* reaction Mg(OAc)2(g) → Mg(OAc)(g) + OAc(g): r2SCAN-D4//ωB97X-D3(BJ) (remark: not checked against measurements) bond dissociation energy at 0 K 5.17 eV
* polar Pca2₁ Hf0.5Zr0.5O2 containing Yb on 6.25% of cation sites together with compensating O-site vacancies on 1.56% of O sites, fully relaxed, single Hf15Zr15Yb2O63 SQS: HSE06 hybrid DFT (remark: not checked against measurements) mean optical permittivity 4.48
* amorphous In-Zn oxide (In:Zn = 1:3), Zn atom (bonded to 4 O; 3.86 Å from the defect) at interstitial H (charge -1; as a hydroxyl; nearest metals Zn at 2.4 Å, Zn at 2.5 Å, Zn at 2.6 Å, Zn at 2.6 Å and Zn at 2.7 Å): r2SCAN meta-GGA (remark: such values missed their lab check; a learned potential made the glass; it may ionize in a larger cell; metals trap two of the electrons, and in HSE06 such forms are almost never as stable as charge +1) quadrupole coupling C_Q of ⁶⁷Zn 26.3 MHz, field-gradient asymmetry η 0.60
* polar dissociation of an isolated Ge(SH)3 molecule to Ge(SH)2⁺ and SH⁻ by electron impact: PBE0-D3(BJ)//ωB97X-D3(BJ) (remark: not checked against measurements) thermochemical threshold energy at 0 K 8.12 eV